* CaSr3S4 (space group P4/mmm): DFT (PBEsol) energy of formation -2.2 eV per atom
* LaMgZn2Al2 (space group P-3m1): hybrid DFT (HSE06) (remark: doubtful: it includes the strain energy of another functional's geometry) energy of formation -0.4 eV per atom
* BaHgS2 (space group R-3m): PET-OMat-S (machine-learned potential) energy of formation -1.1 eV per atom
* As3P (space group P-1): r2SCAN+rVV10 energy of formation 0.0 eV per atom
* Mo3Se3S2Te (space group P1): rev-vdW-DF2 (remark: doubtful: it includes the strain energy of another functional's geometry) energy of formation -0.6 eV per atom
* CrIrTe (space group Cmcm): r2SCAN+rVV10 energy of formation -0.2 eV per atom
* InAg6Al (space group P-6m2): DFT-LDA (remark: doubtful: it includes the strain energy of another functional's geometry) energy of formation -0.1 eV per atom
* CdHg4Se3Te2 (space group Cm): DFT (PBEsol) energy of formation -0.2 eV per atom
* In2HfBr6 (space group C2/m): PET-MAD-S 1.6 (machine-learned potential) energy of formation -1.4 eV per atom
* SrBa3S4 (space group R-3m): DFT-LDA energy of formation -2.5 eV per atom
* TaIr3Al2 (space group P4/mmm): SevenNet-0 (machine-learned potential) energy of formation -0.9 eV per atom
* CaScGe2 (space group Amm2): TPSS energy of formation -0.7 eV per atom
* Mg2Sc2N2SO (space group I4/mmm): hybrid DFT (HSE06) energy of formation -1.9 eV per atom
* Pd3AgCu2 (space group P-3m1): DFT (PBEsol) energy of formation -0.1 eV per atom
* Ca2La2Al3GaSi4 (space group Cm): DFT (r2SCAN) energy of formation -0.6 eV per atom
* In2Al4P5As (space group P3m1): SevenNet-0 (machine-learned potential) energy of formation -0.5 eV per atom
* AgZnInS3 (space group Cm): r2SCAN+D4 (remark: doubtful: it includes the strain energy of another functional's geometry) energy of formation -0.7 eV per atom
* Y4N2Br3Cl3 (space group Cm): hybrid DFT (HSE06) energy of formation -2.2 eV per atom
* Ta3V3Se4 (space group Amm2): hybrid DFT (HSE06) (remark: doubtful: it includes the strain energy of another functional's geometry) energy of formation -0.6 eV per atom
* InGaAl4As6 (space group P3m1): PET-MAD-S 1.6 (machine-learned potential) energy of formation -0.5 eV per atom
* PdZn5 (space group P-62m): hybrid DFT (HSE06) energy of formation -0.3 eV per atom
* Ti2Bi (space group I4/mmm): WC (remark: doubtful: it includes the strain energy of another functional's geometry) energy of formation -0.2 eV per atom
* Ge5Si3 (space group P-4m2): DFT (PBEsol) energy of formation 0.0 eV per atom
* AgZnSn (space group P63mc): DFT-LDA energy of formation 0.2 eV per atom